First-principles data

At the LDA level, hexagonal VN (vanadium(III) nitride) (No. 194) (at 9 GPa) (remark: doubtful: it includes the strain energy of another functional's geometry) shows a ΔH relative to the NaCl-type structure of -75.67 meV per atom.